Q: What does r2SCAN give for sulvanite-type Cu3TaS4 [P-43m]?
A: The field gradient Vzz (Cu) is -1.37 ×10²¹ V/m², the field gradient's asymmetry (Cu) is 0.00, the quadrupole coupling size (Cu) is 7.30 MHz, the highest NQR line (Cu) is 3.65 MHz, the field gradient Vzz (Ta) is 0.00 ×10²¹ V/m² and the field gradient Vzz (S) is -4.39 ×10²¹ V/m².